First-principles data

Task: estimate the MACE-MPA-0 (machine-learned potential) result for monoclinic In2Cs2As2O (No. 12) (remark: without LO-TO splitting).
Answer: maximum zone-center phonon frequency (no LO-TO splitting) 518 1/cm

Task: estimate the PET-OMAD-S (machine-learned potential) result for monoclinic Nb2Zr2C3 (No. 12) (remark: without LO-TO splitting).
Answer: maximum zone-center phonon frequency (no LO-TO splitting) 643 1/cm

Q: What does PET-MAD-S 1.6 (machine-learned potential) give for AuCuSn2 (R-3) (remark: without LO-TO splitting)?
A: The maximum zone-center phonon frequency (no LO-TO splitting) is 209 1/cm.

Q: What does DFT-PBEsol give for monoclinic NiNb2Ge2 (No. 12) (remark: without LO-TO splitting)?
A: The maximum zone-center phonon frequency (no LO-TO splitting) is 331 1/cm.

Q: What does PET-OMat-S (machine-learned potential) give for tetragonal CuScMg2 (No. 139) (remark: without LO-TO splitting)?
A: The maximum zone-center phonon frequency (no LO-TO splitting) is 249 1/cm.

Task: estimate the PET-MAD-S 1.6 (machine-learned potential) result for tetragonal GaVHf (No. 129) (remark: without LO-TO splitting).
Answer: maximum zone-center phonon frequency (no LO-TO splitting) 286 1/cm

Task: estimate the DFT-PBEsol result for tetragonal Al2RhTa (No. 123) (remark: without LO-TO splitting).
Answer: maximum zone-center phonon frequency (no LO-TO splitting) 381 1/cm

Task: estimate the MEAM (force field) result for tetragonal Co3Mn (No. 139) (remark: without LO-TO splitting).
Answer: maximum zone-center phonon frequency (no LO-TO splitting) 244 1/cm

Task: estimate the PET-OMAD-S (machine-learned potential) result for hexagonal AlGa2Zr6 (No. 189) (remark: without LO-TO splitting).
Answer: maximum zone-center phonon frequency (no LO-TO splitting) 368 1/cm

Q: What does DFT-PBEsol give for tetragonal PdIr2Ti3 (No. 123) (remark: without LO-TO splitting)?
A: The maximum zone-center phonon frequency (no LO-TO splitting) is 299 1/cm.

Task: estimate the SevenNet-0 (machine-learned potential) result for Sc5NO5 (C2/m) (remark: without LO-TO splitting).
Answer: maximum zone-center phonon frequency (no LO-TO splitting) 443 1/cm

Task: estimate the DFT-PBEsol result for tetragonal Ga2Co2Sr (No. 139) (remark: without LO-TO splitting).
Answer: maximum zone-center phonon frequency (no LO-TO splitting) 287 1/cm

Task: estimate the EAM (force field) result for hexagonal Ni3Pt3Mo (No. 176) (remark: without LO-TO splitting).
Answer: maximum zone-center phonon frequency (no LO-TO splitting) 262 1/cm

Task: estimate the PET-OMat-S (machine-learned potential) result for orthorhombic RhLaSi2 (No. 63) (remark: without LO-TO splitting).
Answer: maximum zone-center phonon frequency (no LO-TO splitting) 347 1/cm

Task: estimate the rVV10 result for MoReS3Te (Pmn21) (remark: without LO-TO splitting).
Answer: maximum zone-center phonon frequency (no LO-TO splitting) 373 1/cm

Q: What does MACE-MPA-0 (machine-learned potential) give for triclinic Ni7Pt4Fe (No. 2) (remark: without LO-TO splitting)?
A: The maximum zone-center phonon frequency (no LO-TO splitting) is 246 1/cm.

Q: What does DFT-PBEsol give for tetragonal AlZr4 (No. 87) (remark: without LO-TO splitting)?
A: The maximum zone-center phonon frequency (no LO-TO splitting) is 246 1/cm.

Task: estimate the DFT-PBEsol result for rhombohedral ordered LaTe0.75S0.25 (No. 166) (remark: without LO-TO splitting).
Answer: maximum zone-center phonon frequency (no LO-TO splitting) 255 1/cm

Task: estimate the DFT-PBEsol result for trigonal Al3CuAg (No. 164) (remark: without LO-TO splitting).
Answer: maximum zone-center phonon frequency (no LO-TO splitting) 336 1/cm

Q: What does SevenNet-0 (machine-learned potential) give for orthorhombic HgCd2O3 (No. 44) (remark: without LO-TO splitting)?
A: The maximum zone-center phonon frequency (no LO-TO splitting) is 400 1/cm.

Task: estimate the DFT-PBEsol result for tetragonal YLaSbO2 (No. 107) (remark: without LO-TO splitting).
Answer: maximum zone-center phonon frequency (no LO-TO splitting) 492 1/cm

Q: What does DFT-PBEsol give for Mg2V2O7 (C2/m) (remark: without LO-TO splitting)?
A: The maximum zone-center phonon frequency (no LO-TO splitting) is 911 1/cm.

Task: estimate the DFT (r2SCAN) result for TaVCrC2 (R3m) (remark: without LO-TO splitting).
Answer: maximum zone-center phonon frequency (no LO-TO splitting) 665 1/cm

Q: What does DFT (r2SCAN) give for Sn4SbP2 (R-3m) (remark: without LO-TO splitting)?
A: The maximum zone-center phonon frequency (no LO-TO splitting) is 216 1/cm.